First-principles data

| Crystal | Symmetry | System | Theory | Remark | Result |
|---|---|---|---|---|---|
| adsorbed SiOCH(CH3)2 on Si/Ti-terminated Ti5Si3(0001) | - | - | r²SCAN+rVV10//rev-vdW-DF2 | the same calculation in rev-vdW-DF2 missed its lab check; run without spin, with rev-vdW-DF2's change with spin added; the program warned about an electronic state | formation energy referenced to gas-phase CH4, H2O, SiH4 and H2 0.44 eV |
| Ga-Zn-O in the amorphous phase (Ga:Zn at. ratio 2:1) | - | Ga atom (bonded to 4 O at 1.83 to 1.89 Å) (the highest in coupling of 3 such), pristine structure from quench run 7 | LAK on r²SCAN geometries | such values missed their lab check; a learned potential made the glass | ⁷¹Ga quadrupolar coupling constant C_Q 18.5 MHz |
| boron monoarsenide | F-43m, #216 | isotropic in-plane tensile strain, (111) orientation, out-of-plane lattice spacing optimized | r²SCAN | - | d(B–As) of the most stretched bond at biaxial strain ε = 10% 2.245 Å; d(B–As) of the most stretched bond at biaxial strain ε = 12% 2.281 Å; d(B–As) of the most stretched bond at biaxial strain ε = 14% 2.317 Å; d(B–As) of the most stretched bond at biaxial strain ε = 16% 2.354 Å; d(B–As) of the most stretched bond at biaxial strain ε = 18% 2.391 Å; d(B–As) of the most stretched bond at biaxial strain ε = 20% 2.427 Å |
| polar orthorhombic HfO2 (space group 29) with cation-site Ca at 6.25% and compensating O vacancies on 3.12% of the O sublattice | - | polar-phase (001) in-plane lattice, ε∥ = 0%, this phase in its lowest-energy epitaxial orientation, single quasirandom Hf30Ca2O62 supercell | HSE06 on r²SCAN+rVV10 geometries | not checked against measurements | ΔE_HOMO relative to the polar Pca2_1 film, aligned at the anions 0.00 eV; conduction band minimum relative to that of the polar Pca21 film (aligned at the anions) 0.00 eV |
| amorphous Ga-Zn oxide (Ga:Zn = 5:1) | - | Ga atom (bonded to 5 O; 3.57 Å from the defect) at an O vacancy (charge +2; the missing O was bonded to 3 Ga; nearest metals Ga at 1.8 Å, Ga at 1.9 Å, Ga at 2.6 Å, Ga at 3.2 Å and Ga at 3.3 Å) | HSE06 on r²SCAN geometries | such values missed their lab check; a learned potential made the glass; includes a lasting rearrangement of the glass | ⁷¹Ga quadrupolar coupling constant C_Q 15.1 MHz |
| nitrogen vacancy near the Si3N4/Si(001) interface | - | z = 2.3 Å into a-Si3N4 (z = 0 at interface 2), bonding neighbors: 3 Si | HISS | one site in one model; includes a wider rearrangement of the stack; the carrier is trapped on other atoms nearby; its rebonding leaves an atom further out short of a bond; the same calculation in HSE06 missed its lab check | effective correlation energy U_eff at charge state 0 0.24 eV |
| (11-20) face of 4H-SiC, initially bare, after uptake of 22.4 H per square nanometre | - | reaction 1/2 H2(g) → H(surface), 1.07 nm² supercell | rev-vdW-DF2//r²SCAN+rVV10 | r2SCAN+rVV10 missed its lab check on metals; a rebuilt layer, which a real surface needn't reach | mean differential reaction energy over the range from zero to this coverage -0.76 eV; interval-averaged reaction energy (coverage from 18.7/nm² to the current coverage) 0.11 eV |
| tantalum(III) nitride | P-6m2, #187 | Rh diffusion by exchange with a vacancy, replacing tantalum, with a tantalum-site vacancy as its partner | r²SCAN | not checked against measurements; activation energies built on it missed their lab check | in-plane migration barrier, (001) plane 3.35 eV; upper bound on the migration barrier for three-dimensional diffusion 4.26 eV; energy of the highest solute–vacancy exchange transition state above the lowest-energy solute–vacancy pair 2.96 eV |
| amorphous multicomponent oxide with In, Ga and Zn cations in a mole ratio of 1:3:2 | - | O atom (bonded to 2 Ga and 1 Zn; 2.88 Å from the defect) at interstitial H (charge -1; as H on metal; nearest metals Ga at 1.8 Å, In at 2.1 Å, Ga at 2.5 Å, Zn at 2.6 Å and Ga at 2.6 Å) | r²SCAN | such values missed their lab check; a learned potential made the glass; usually not the lowest form at this charge | nuclear quadrupole coupling constant C_Q of ¹⁷O -4.43 MHz; ηQ 0.72 |
| a free-standing (111) film of 6 cation layers cut from monoclinic (P21/c) ZrO2 | - | bare, doped with 1 La for Zr and 1 interstitial H per 49 Å² cell, dopants in the outermost cation layer | r²SCAN on r²SCAN+rVV10 geometries | the same calculation in r2SCAN+rVV10 missed its lab check | segregation energy relative to the film center (negative if favorable) -2.540 eV per La |
| flat-constrained layered hexagonal Zn0.67Mg0.33O with 2.08% S substitution on the anion sublattice | - | zero pressure, one Zn32Mg16O47S SQS | PBEsol | not checked against measurements | energy relative to the wurtzite-type (B4) structure 70.1 meV per formula unit |
| amorphous multicomponent oxide with In, Ga and Zn cations in a mole ratio of 2:1:3 | - | Zn atom (bonded to 5 O; 3.30 Å from the defect) at an O vacancy (charge +2; the missing O was bonded to 2 In and 1 Zn; nearest metals In at 2.3 Å, In at 2.5 Å, Zn at 2.8 Å, Ga at 2.9 Å and Ga at 3.0 Å) | r²SCAN | such values missed their lab check; a learned potential made the glass | ⁶⁷Zn NMR quadrupolar coupling parameter C_Q 35.2 MHz; ηQ 0.24 |
| elementary step SiH3N(CH3)2* → SiH2N(CH3)2* + H* on CoSi(100) (Co/Si termination, Cl precoverage 8.5 nm⁻²) | - | supercell area of 1.17 nm² | RPBE//rev-vdW-DF2 | the surface itself rearranges; the layer rearranges into a higher form than its reference, and a lower one may exist; any barrier to entering the layer is left out | saddle-point energy with respect to the gaseous reactant 1.81 eV |
| clean Si(001)-2×1 | - | band of the antisymmetric Si-H stretch of SiH2 bonded to Cl and Ge (one mode per cell) at the reacting site after the step SiH3Cl(g) → SiH2Cl* + H* (at neighbouring atoms of two dimers in one row (bare Si and bare Ge)), 2.4 nm² cell | r²SCAN+rVV10 | the product may have lower forms | harm. freq. 2228 1/cm; anharmonic vibrational frequency in the Morse approximation 2149 1/cm; harmonic frequency of the deuterated isotopologue (D replacing H) 1612 1/cm |
| amorphous Ru50Ti50 with one Ti atom replaced by Zn | - | sample mean, one value per site | PBEsol on r²SCAN geometries | not checked against measurements; a learned potential made the glass; only 1 site gave a value | substitutional energy with respect to bulk zinc and bulk titanium 0.65 eV |
| hydroxylated α-Al2O3(0001) slab with a terminal OH density of 5.1 nm⁻² and a bridging OH density of 5.1 nm⁻² | - | etch step *Al + *OH + HCl(g) → *Al-Cl + H2O(g) (HCl turning OH into H2O), cell area 1.37 nm² | r²SCAN+rVV10 | - | Δμ per cell along the outward normal (final minus initial surface, any gaseous product removed) -0.18 e Å |
| tetragonal (P42/nmc) Hf0.75Zr0.25O2 with Mg on 3.12% of the cation sites and compensating vacancies on 1.56% of the O sites | - | stress-free, one quasi-random Hf23Zr8MgO63 cell | PBEsol | the same calculation in r2SCAN+rVV10 missed its lab check | total energy relative to the ferroelectric orthorhombic phase (Pca21) 44.6 meV per formula unit |
| dehydrated amorphous SiO2 surface exposing strained silicon atoms and bearing 1.4 free OH groups per square nanometer | - | N atom (bonded to 2 C and Si, and to Si of the surface) of intact adsorbed SiH2(NEt2)2, at a coverage of 0.69/nm² | r²SCAN ΔSCF on r²SCAN+rVV10 geometries | its lab check passed, but had no case like this; one small patch, and a learned potential made the glass; the surface is metastable, as it has a lower form; at best metastable, as a reacted form is lower | EB(N 1s) (adsorbate-free surface E_vac = 0, calibrated to one experimental line) 405.86 eV |
| a single Zr adatom at a close-packed step of Al(100) | - | - | PBEsol | the same calculation in r2SCAN+rVV10 missed its lab check on barriers; the adatom is metastable, as it's lower once it enters or rearranges the surface; it may sink or react before it hops | barrier to adatom hopping along the ascending step edge, on the lower terrace side 0.199 eV; hopping barrier for interlayer transport down the step, measured from the upper-edge site 1.719 eV; Eex for descent of the step (from the upper edge) 0.067 eV |
| reaction of HF(aq) with the low-k SiOCH model cluster Si(CH3)(OH)2-OSiH3 that cleaves the Si–O bond | - | 6 additional explicit water molecules, 1 M etchant, associative mechanism | B3LYP-D4/C-PCM | this method missed its lab check | free-energy increase ΔG at 25 °C between the two states identified by ωB97M-V as setting the barrier 63.2 kJ mol⁻¹ |
| surface reaction Si3H8_ad → SiH3SiHSiH3_ad + H_ad on Si-terminated Mo3Si(110) in the presence of 17.0 coadsorbed O per nm² | - | supercell area of 1.35 nm² | rev-vdW-DF2 | this method missed its lab check on clean surfaces' barriers; the layer has a lower arrangement that the search missed; the saddle has no imaginary mode on a rigid slab; the surface itself rearranges; counts from the reactant's rearranged layer; the top may be too high, as its layer is in a higher form than the reactant's; the search may have missed a lower arrangement of the layer; may include a further rebuilding of the surface | saddle-point energy with respect to the gaseous reactant 0.86 eV |
| OH- and H-passivated Ge(100)-2×1 (one of each per dimer, OH lining one side of the row and H the other) | - | F atom (bonded to Ge of the surface; one of 2 alike) of reacted F2 (split into 2 × F (on Ge)), at a coverage of 0.78/nm² | PBEsol ΔSCF on r²SCAN+rVV10 geometries | other products may be lower | EB(F 1s) (adsorbate-free surface E_vac = 0, calibrated to one experimental line) 689.10 eV |
| surface reaction AlI3* → AlI2* + I* on aluminum-terminated Al3Ti(110) precovered with 3.6 CH3CH(CH3)O/nm² | - | supercell area of 1.4 nm² | rev-vdW-DF2 | this method missed its lab check on clean surfaces' barriers; the saddle has no imaginary mode on a rigid slab; the layer rearranges into a higher form than its reference, and a lower one may exist; any barrier to entering the layer is left out | saddle-point energy with respect to the gaseous reactant -0.98 eV |
| H interstitial defect in amorphous InGaZnO4, cooling rate = 270 K/ps | - | EF at the CBM, referenced to ½H2 | HISS | a learned potential made the glass; the activation energy is too high, to judge by measurements | σ(E_f,min + Em,LR) over samples, q = +1 0.18 eV |